Simulation summary

| crystal | theory | remark | closest Ru separation at the energetically most favourable adsorption site [Å] | height above the topmost atom of the clean surface at the most stable adsorption site [Å] | q_Bader at the most stable adsorption site [e] | unsigned Hirshfeld spin moment of the adatom in its ground-state adsorption site [Bohr magnetons] |
|---|---|---|---|---|---|---|
| single W adatom on Ru(0001) with Mg in a quarter of its top layer | PBEsol | the added element's arrangement is assumed | 2.34 | 1.05 | 0.20 | 0.00 |